Simulation summary

| formula | symmetry | system | method | remark | result |
|---|---|---|---|---|---|
| chalcopyrite zinc tin nitride | - | at a pressure of 5 GPa | ωB97X | - | mean atomic volume 13.2 Å³/atom |
| barium ruthenium arsenide BaRuAs | P4/nmm | +1% (001) biaxial strain | DFT-PBEsol | - | minimum optical phonon frequency ω$_{min}$ at the Γ point (imaginary modes negative) 65.02 1/cm |
| MgHg2Te3 | Cmc21 | - | PET-OMAD-S (machine-learned potential) | - | minimum optical phonon frequency ω$_{min}$ at the Γ point (imaginary modes negative) 15.60 1/cm; average lattice thermal conductivity at room temperature 0.411 W/m·K; isotopically pure lattice thermal conductivity κ$_{pure}$ at room temperature, averaged over x, y and z 0.412 W/m·K |
| Pd$_{2}$CaAsP$_{3}$ | Imm2 | +2.4% (001) biaxial strain | HSE12 | - | mean atomic volume 20.3 Å³/atom |
| Zn2Sn2S3Se | Cm | - | DFT-PBEsol | - | mean clamped-ion dielectric constant 11.60; polarization-averaged long-wavelength refractive index 3.406 |
| niobium sulfide Nb$_{2}$S$_{5}$ | C2/c | - | DFT-PBEsol | - | calculated energy band gap 0.00 eV |
| Ga$_{3}$BNP$_{3}$ | Cm | - | MACE-MPA-0 (machine-learned potential) | - | mean atomic volume 16.3 Å³/atom |
| Pb$_{5}$S$_{4}$Te | C2/m | - | DFT-r2SCAN | doubtful | electron effective mass 0.17 m_e |
| In2SSeTe | P21/m | on the lattice of Sb2SSeTe | DFT (LDA) | - | calculated energy band gap 0.23 eV |
| Al$_{2}$Ga$_{3}$N$_{4}$P | R3m | - | OFR2 | - | mean atomic volume 12.5 Å³/atom |
| Heusler MnCo$_{2}$Sb | - | - | DFT-r2SCAN | - | magnetic moment 1.50 μB/atom |
| Bi$_{2}$Ba$_{5}$OS | P4/mmm | - | MACE-MPA-0 (machine-learned potential) | - | polycrystalline shear modulus in the Voigt-Reuss-Hill approximation 17.66 GPa; E$_{VRH}$ 44.19 GPa; c$_{11}$ 57.03 GPa; c$_{12}$ 17.60 GPa; c$_{13}$ 16.19 GPa; c$_{33}$ 52.40 GPa |
| Au2AgZn | P4/mmm | - | HISS | - | minimum optical phonon frequency ω$_{min}$ at the Γ point (imaginary modes negative) 67.12 1/cm |
| Mg-Ir-Cu compound Mg$_{4}$IrCu$_{3}$ | P4/mmm | - | DFT-PBEsol | - | ΔH$_{f}$ -0.12 eV per atom |
| hexagonal Na3P | P63/mmc | - | TM | - | calculated lowest direct bandgap 0.603 eV |
| Mo4WRu3 | I4/mmm | on the lattice of Ta4WRu3 | SCAN | - | average DOS within approximately ±0.2 eV of the Fermi level 1.237 states/eV per atom |
| W-Mn-Co-Ga compound W$_{2}$MnCo$_{3}$Ga$_{2}$ | I4mm | - | DFT-PBEsol | doubtful: the cell and its end members may not have kept one structure | WCo$_{2}$Ga–WMn$_{2}$Ga mixing energy (P4/mmm endmembers as reference) 37.22 meV/atom |
| Mg-La-Y compound MgLaY | I4mm | - | PET-OMat-S (machine-learned potential) | - | ΔH$_{f}$ -0.05 eV per atom |
| Hf$_{4}$GeSn$_{3}$ | P$\bar{4}$3m | - | mBEEF | - | mean atomic volume 32.3 Å³/atom |
| indium aluminum antimonide InAlSb$_{2}$ | Pmm2 | - | DFT-HSE06 | - | calculated lowest direct bandgap 1.167 eV |
| ferrous sulfide | P4/nmm | -1% [100] uniaxial strain | r2SCAN+D3(BJ) | - | average DOS within approximately ±0.2 eV of the Fermi level 0.452 states/eV per atom; Fermi-surface average of v$_{F}$ 3.544 10⁵ m/s; E(ε) − E(0) 0.350 meV/atom; uniaxial stress (+ tensile, − compressive) -0.772 GPa |
| MgScMn2Al | I-4m2 | - | DFT-PBEsol | doubtful | average nearest-neighbour interatomic distance 2.377 Å |
| MoAg3 | Pmmm | - | EAM (force field) | doubtful: it relaxed to a cell whose proportions differ from the given one's by over 8% | mean atomic volume 17.3 Å³/atom |
| SnHfSe$_{2}$Te$_{2}$ | P$\bar{3}$m1 | - | r2SCAN+D3(BJ) | - | lattice parameter along the a axis 3.890 Å; unit cell dimension c 12.97 Å; mass per unit volume 6.936 g/cm^3; average nearest-neighbour interatomic distance 2.800 Å; d$_{min}$(Hf–first shell) 2.868 Å; longest Hf–X distance (X = first-shell neighbor) 2.868 Å |